{"compound": "monoclinic Ge5Si11", "space_group": "Pm", "system": "antimony-on-germanium substitution (site 3 of 5), substitution level 1/10", "method": "rVV10", "remark": "doubtful: it includes the strain energy of another functional's geometry", "energy of substitution [eV]": 1.11}
{"compound": "trigonal HfO2", "space_group": "P-3m1", "system": "fluorine-on-oxygen substitution, substitution level 1/18", "method": "PBE+D3(BJ)", "energy of substitution [eV]": 1.68}